DFT results

| compound | theory | remark | activation barrier from the separately adsorbed reactants [eV] |
|---|---|---|---|
| reaction step from Al(CH3)2* and RuF5* to Al(CH3)2F* and RuF4* on the Ru(0001) facet | optB88-vdW//rev-vdW-DF2 | the same calculation in rev-vdW-DF2 missed its lab check; only an estimate, as no saddle converged; a reactant or product has no intact minimum; the top lies below the separated reactants or products | -0.27 |
| the reaction Mo(CO)6* + O* → Mo(CO)5* + CO2* on Mo(110) | rev-vdW-DF2 | this method missed its lab check; a lower path, on which other bonds change too, may exist | 1.72 |